DFT results

With r2SCAN meta-GGA, we obtain for a Ga atom (bonded to 5 O; 3.86 Å from the defect) at an O vacancy with two H 2.2 and 4.7 Å away (charge +2; as one H on metal and a hydroxyl; the missing O was bonded to 2 In, 1 Ga and 1 Zn; the metals nearest to the vacant site are Zn at 2.0 Å, Ga at 2.1 Å, In at 2.5 Å, In at 2.9 Å and Ga at 3.2 Å) in amorphous In-Ga-Zn oxide (In:Ga:Zn = 1:2:1) (remark: not checked against measurements; a learned potential made the glass; without the cell's charged background, about 0.2 eV higher per unit of positive charge; with the core hole its sign may differ) a Ga 1s binding energy shift in the initial-state approximation, relative to the Ga mean in the pristine film of 0.16 eV and a Ga 1s binding energy shift without final-state effects, relative to the same atom in the absence of the defect of -0.10 eV.
Calculations on a Ga atom (bonded to 4 O; 3.20 Å from the defect) at two interstitial H from a split H2 (charge 0; as one H on metal and a hydroxyl; the metals nearest to either H are In at 1.9 Å, In at 2.4 Å, Ga at 2.4 Å, In at 2.5 Å and In at 2.9 Å) in amorphous In-Ga oxide (In:Ga = 3:1) with r2SCAN meta-GGA (remark: not checked against measurements; a learned potential made the glass; with the core hole its sign may differ) yield a Ga 1s binding energy shift in the initial-state approximation, relative to the Ga mean in the pristine film of 0.11 eV and a Ga 1s binding energy shift without final-state effects, relative to the same atom in the absence of the defect of -0.06 eV.
Calculations on a Ga atom (bonded to 5 O; 3.59 Å from the defect) at an O vacancy (charge 0; the missing O was bonded to 1 In, 2 Ga and 1 Zn; nearest metals In at 1.6 Å, Ga at 1.7 Å, Ga at 2.3 Å, Zn at 2.8 Å and Ga at 3.4 Å) in amorphous In-Ga-Zn-O (In:Ga:Zn = 2:3:1) with r2SCAN meta-GGA (remark: not checked against measurements; a learned potential made the glass; with the core hole its sign may differ) yield a Ga 1s binding energy shift in the initial-state approximation, relative to the Ga mean in the pristine film of 0.12 eV and a Ga 1s binding energy shift without final-state effects, relative to the same atom in the absence of the defect of -0.09 eV.
Calculations on a Ga atom (bonded to 4 O; 3.13 Å from the defect) at interstitial H (charge +1; as a hydroxyl; nearest metals Ga at 2.4 Å, Zn at 2.5 Å, Ga at 2.6 Å, Ga at 3.0 Å and Ga at 3.1 Å) in amorphous gallium-zinc oxide (2:1 Ga:Zn) with r2SCAN meta-GGA (remark: not checked against measurements; a learned potential made the glass; without the cell's charged background, about 0.2 eV higher per unit of positive charge; with the core hole its sign may differ) yield a Ga 1s binding energy shift in the initial-state approximation, relative to the Ga mean in the pristine film of -0.13 eV and a Ga 1s binding energy shift without final-state effects, relative to the same atom in the absence of the defect of 0.22 eV.
Calculations on a Ga atom (with a share of the trapped electrons; neighbours O at 1.91, 1.92, 2.04 and 2.08 Å; nearest metal Ga at 3.00 Å; 1.52 Å from the defect) at an O vacancy (charge 0; the missing O was bonded to 3 In and 1 Ga; nearest metals Ga at 1.5 Å, In at 2.0 Å, In at 2.4 Å, In at 2.5 Å and Ga at 3.5 Å) in amorphous indium-gallium oxide (1:1 In:Ga) with r2SCAN meta-GGA (remark: not checked against measurements; a learned potential made the glass; with the core hole its sign may differ) yield a Ga 1s binding energy shift in the initial-state approximation, relative to the Ga mean in the pristine film of 0.13 eV and a Ga 1s binding energy shift without final-state effects, relative to the same atom in the absence of the defect of 0.22 eV.
Calculations on a Ga atom (with a share of the trapped electrons; neighbours O at 1.94, 1.95, 2.03 and 2.05 Å; nearest metal Ga at 2.47 Å; 2.64 Å from the defect) at interstitial H (charge -1; as a hydroxyl; nearest metals Zn at 2.4 Å, Zn at 2.5 Å, Ga at 2.6 Å, Zn at 2.7 Å and Ga at 2.9 Å) in amorphous Ga-Zn oxide (Ga:Zn = 1:1) with r2SCAN meta-GGA (remark: not checked against measurements; a learned potential made the glass; metals trap two of the electrons; without the cell's charged background, about 0.2 eV higher per unit of positive charge; with the core hole its sign may differ) yield a Ga 1s binding energy shift in the initial-state approximation, relative to the Ga mean in the pristine film of 0.01 eV and a Ga 1s binding energy shift without final-state effects, relative to the same atom in the absence of the defect of -0.10 eV.
Calculations on a Ga atom (bonded to 4 O; 3.67 Å from the defect) at an O vacancy holding two H (charge +2; as one H on metal and a hydroxyl; the missing O was bonded to 1 In and 2 Ga; nearest metals Ga at 1.8 Å, Ga at 1.9 Å, In at 2.5 Å, Ga at 3.2 Å and Ga at 3.6 Å) in amorphous indium-gallium oxide (1:5 In:Ga) with r2SCAN meta-GGA (remark: not checked against measurements; a learned potential made the glass; without the cell's charged background, about 0.2 eV higher per unit of positive charge; with the core hole its sign may differ) yield a Ga 1s binding energy shift in the initial-state approximation, relative to the Ga mean in the pristine film of 0.10 eV and a Ga 1s binding energy shift without final-state effects, relative to the same atom in the absence of the defect of 0.39 eV.
With r2SCAN meta-GGA, we obtain for a Ga atom (bonded to 4 O; 3.83 Å from the defect) at an O vacancy holding one H (charge +1; as H on metal; the missing O was bonded to 1 In and 2 Ga; nearest metals Ga at 1.9 Å, In at 2.3 Å, Ga at 2.5 Å, Ga at 2.8 Å and Ga at 3.5 Å) in amorphous indium-gallium oxide (1:2 In:Ga) (remark: not checked against measurements; a learned potential made the glass; without the cell's charged background, about 0.2 eV higher per unit of positive charge; with the core hole its sign may differ) a Ga 1s binding energy shift in the initial-state approximation, relative to the Ga mean in the pristine film of 0.04 eV and a Ga 1s binding energy shift without final-state effects, relative to the same atom in the absence of the defect of 0.10 eV.
Calculations on a Ga atom (neighbours O at 1.83, 1.86, 1.88, 1.98 and 2.28 Å; nearest metal Ga at 2.88 Å; 2.76 Å from the defect) at interstitial H (charge +1; as a hydroxyl; nearest metals Ga at 2.4 Å, In at 2.6 Å, Ga at 2.7 Å, In at 2.7 Å and Ga at 2.8 Å) in amorphous indium-gallium oxide (2:1 In:Ga) with r2SCAN meta-GGA (remark: not checked against measurements; a learned potential made the glass; without the cell's charged background, about 0.2 eV higher per unit of positive charge; with the core hole its sign may differ) yield a Ga 1s binding energy shift in the initial-state approximation, relative to the Ga mean in the pristine film of 0.32 eV and a Ga 1s binding energy shift without final-state effects, relative to the same atom in the absence of the defect of 0.42 eV.
With r2SCAN meta-GGA, we obtain for a Ga atom (neighbours O at 1.87, 2.00, 2.05 and 2.06 Å; H at 1.52 Å; nearest metal Ga at 3.03 Å; 1.52 Å from the defect) at an O vacancy with one H 2.5 Å away (charge -1; as H on metal; the missing O was bonded to 3 Ga; the metals nearest to the vacant site are Ga at 1.1 Å, Ga at 1.6 Å, Ga at 2.5 Å, Ga at 3.1 Å and Ga at 3.4 Å) in amorphous Ga2O3 (remark: not checked against measurements; a learned potential made the glass; metals trap two of the electrons; without the cell's charged background, about 0.2 eV higher per unit of positive charge; with the core hole its sign may differ) a Ga 1s binding energy shift in the initial-state approximation, relative to the Ga mean in the pristine film of -0.37 eV and a Ga 1s binding energy shift without final-state effects, relative to the same atom in the absence of the defect of -0.56 eV.
With r2SCAN meta-GGA, we obtain for a Ga atom (bonded to 4 O and 1 H; to 4 O without the defect; 2.16 Å from the defect) at interstitial H (charge -1; as H on metal; nearest metals Ga at 1.8 Å, In at 1.9 Å, Ga at 2.2 Å, Ga at 3.2 Å and Ga at 3.3 Å) in amorphous In-Ga-Zn oxide (In:Ga:Zn = 1:4:1) (remark: not checked against measurements; a learned potential made the glass; usually not the lowest form at this charge; includes a lasting rearrangement of the glass; without the cell's charged background, about 0.2 eV higher per unit of positive charge; with the core hole its sign may differ) a Ga 1s binding energy shift in the initial-state approximation, relative to the Ga mean in the pristine film of 0.30 eV and a Ga 1s binding energy shift without final-state effects, relative to the same atom in the absence of the defect of 0.16 eV.
With r2SCAN meta-GGA, we obtain for a Ga atom (with a share of the trapped electrons; neighbours O at 1.88, 1.90 and 1.90 Å; nearest metal Ga at 2.39 Å; 1.27 Å from the defect) at an O vacancy with one H 3.7 Å away (charge -1; as H on metal; the missing O was bonded to 1 Ga and 3 Zn; the metals nearest to the vacant site are Ga at 1.3 Å, Ga at 1.7 Å, Zn at 2.3 Å, Zn at 3.3 Å and Zn at 3.4 Å) in amorphous In-Ga-Zn-O (In:Ga:Zn = 1:3:6) (remark: not checked against measurements; a learned potential made the glass; metals trap two of the electrons, and in HSE06 such forms are almost never as stable as charge +1; without the cell's charged background, about 0.2 eV higher per unit of positive charge; with the core hole its sign may differ) a Ga 1s binding energy shift in the initial-state approximation, relative to the Ga mean in the pristine film of -0.10 eV and a Ga 1s binding energy shift without final-state effects, relative to the same atom in the absence of the defect of -0.14 eV.